Computed values

* Ba4Sn3GeO12 in #1: HSE06 (remark: doubtful: the cell and its end members may not have kept one structure) energy of mixing ΔE_mix (reference states: BaGeO3 and BaSnO3, both in space group P212121) 13.13 meV per atom